First-principles data

crystal	case	method	remark	work function with the adsorbate [eV]
adsorbate-free Ru(0001)	adsorbed product of the step AlMe3 → AlMe2* + Me*, adsorbate coverage of 0.99 per nm²	r²SCAN on r²SCAN+rVV10 geometries	the product may have lower forms	4.44
p(2×1)-O/Mo(110) (0.5 ML, threefold hollow)	reacted MoF6 (split into F4Mo (on Mo and O) and 2 × F (on Mo)), adsorbate coverage of 0.89 per nm²	r²SCAN on r²SCAN+rVV10 geometries	other products may be lower	6.08